Calculated properties

compound & system & method & remark & ΔBE(Ni 2p3/2) vs. the substrate peak [eV] & Ni 2p3/2 BE shift from the substrate line (initial-state part only) [eV] & final-state (screening) contribution to the Ni 2p3/2 binding energy shift from the substrate line [eV] \\
\hline
clean (010) face of orthorhombic NiSi (Pnma, shortest axis b) & surface Ni atom (bonded to 4 Si, and to Cl and W of the adsorbate; 0.3 Å above the adsorbate-free surface's top heavy atom) beside reacted WCl5 (split into Cl4W (on Ni and Si) and Cl (on Si)), surface coverage 0.89 nm⁻² & r2SCAN ΔSCF on r2SCAN+rVV10 geometries & its lab check passed, but had no case like this; the thin slab distorts; the surface is metastable, as it has a lower form; other products may be lower & -0.74 & -0.69 & -0.05 \\